We ran G0W0 from r2SCAN on Pt2Te3 [R-3m] and found that its lifetime of electrons at 2 eV by G0W0 is 7.1 fs, its inelastic mean free path of electrons at 2 eV by G0W0 is 3.3 nm, its inelastic mean free path of electrons at 5 eV by G0W0 is 1.3 nm, its lifetime of holes at 2 eV by G0W0 is 11.7 fs and its inelastic mean free path of holes at 2 eV by G0W0 is 4.5 nm.
We ran G0W0 from r2SCAN on Ti4V3 [R-3m] (start: r²SCAN) and found that its lifetime of electrons at 2 eV by G0W0 is 4.7 fs, its inelastic mean free path of electrons at 2 eV by G0W0 is 0.7 nm, its lifetime of holes at 2 eV by G0W0 is 2.6 fs, its inelastic mean free path of holes at 2 eV by G0W0 is 0.6 nm and its inelastic mean free path of electrons at 5 eV by G0W0 is 0.5 nm.
When Ir2In3 [P-3m1] is calculated with G0W0 from r2SCAN, the lifetime of electrons at 2 eV by G0W0 is 8.2 fs, the inelastic mean free path of electrons at 2 eV by G0W0 is 5.8 nm, the inelastic mean free path of electrons at 5 eV by G0W0 is 2.64 nm, the lifetime of holes at 2 eV by G0W0 is 3.8 fs and the inelastic mean free path of holes at 2 eV by G0W0 is 1.0 nm.
We ran G0W0 from r2SCAN on tetragonal La₅IrS₄ [I4/m, #87] and found that its lifetime of electrons at 2 eV by G0W0 is 6.7 fs, its inelastic mean free path of electrons at 2 eV by G0W0 is 0.3 nm, its inelastic mean free path of electrons at 5 eV by G0W0 is 0.4 nm, its lifetime of holes at 2 eV by G0W0 is 7.2 fs and its inelastic mean free path of holes at 2 eV by G0W0 is 1.52 nm.
We ran G0W0 from r2SCAN on monoclinic Hf₅ZrN₃ [C2/m, #12] and found that its lifetime of electrons at 2 eV by G0W0 is 5.7 fs, its inelastic mean free path of electrons at 2 eV by G0W0 is 1.9 nm, its inelastic mean free path of electrons at 5 eV by G0W0 is 0.6 nm, its lifetime of holes at 2 eV by G0W0 is 3.7 fs and its inelastic mean free path of holes at 2 eV by G0W0 is 0.9 nm.
We ran G0W0 from r2SCAN on tetragonal Sr₅Ga₃ [I4/mcm, #140] and found that its lifetime of electrons at 2 eV by G0W0 is 3.7 fs, its inelastic mean free path of electrons at 2 eV by G0W0 is 0.8 nm, its inelastic mean free path of electrons at 5 eV by G0W0 is 0.3 nm, its lifetime of holes at 2 eV by G0W0 is 1.2 fs and its inelastic mean free path of holes at 2 eV by G0W0 is 0.3 nm.
We ran G0W0 from r2SCAN on orthorhombic Sr₄GaSn₃ [Pmm2, #25] and found that its lifetime of electrons at 2 eV by G0W0 is 5.4 fs, its inelastic mean free path of electrons at 2 eV by G0W0 is 2.54 nm, its inelastic mean free path of electrons at 5 eV by G0W0 is 0.8 nm, its lifetime of holes at 2 eV by G0W0 is 3.2 fs and its inelastic mean free path of holes at 2 eV by G0W0 is 1.2 nm.
We ran G0W0 from r2SCAN on orthorhombic Au₃Zn [Cmce, #64] and found that its lifetime of electrons at 2 eV by G0W0 is 18.2 fs, its inelastic mean free path of electrons at 2 eV by G0W0 is 20.1 nm, its inelastic mean free path of electrons at 5 eV by G0W0 is 3.6 nm, its lifetime of holes at 2 eV by G0W0 is 24.1 fs and its inelastic mean free path of holes at 2 eV by G0W0 is 15.0 nm.